Q: What does r²SCAN+rVV10 give for rhombohedral C<sub>6</sub>H<sub>18</sub>Cr<sub>2</sub>N<sub>12</sub> (space group R-3)?
A: The mean electron effective mass is 3.85 m_e.

Q: What does GGA-PBEsol give for tetragonal ordered Cd<sub>0.4</sub>Zn<sub>0.6</sub>Se (space group I-4m2) (+3.6% (001) biaxial strain, out-of-plane dimension fixed)?
A: The mean electron effective mass is 0.06 m_e.

Task: estimate the GGA-PBEsol result for In2BAl5N8 (space group Cm).
Answer: mean electron effective mass 0.26 m_e

Task: estimate the r2SCAN meta-GGA result for C3H6N8 (space group P-1) (remark: doubtful).
Answer: mean electron effective mass 4.11 m_e

Q: What does GGA-PBEsol give for rhombohedral CsRbSn<sub>2</sub>O<sub>3</sub> (cesium rubidium tin oxide) (space group R-3m) (+1.2% shear deformation between [1-100] and [0001])?
A: The mean electron effective mass is 0.28 m_e.

Q: What does r2SCAN meta-GGA give for monoclinic RbIn<sub>2</sub>GaI<sub>4</sub> (rubidium indium gallium iodide) (space group P2/m) (remark: doubtful)?
A: The mean electron effective mass is 0.33 m_e.

Task: estimate the v2-sregTM result for tetragonal Zn<sub>2</sub>ScPN<sub>4</sub> (space group I-4).
Answer: mean electron effective mass 0.46 m_e

Task: estimate the optB88-vdW result for trigonal BiAs<sub>5</sub>Se<sub>6</sub>Te<sub>3</sub> (space group P3m1).
Answer: mean electron effective mass 0.10 m_e